Computed values

* AsCrTe in Pca2_1, (100) slab, 9.4 Å thick layer: LDA IP 4.97 eV
* Hf2ZrS4Se2, neutral Zr vacancy in a sheet, 36-atom cell: HSE (remark: doubtful) IP 6.81 eV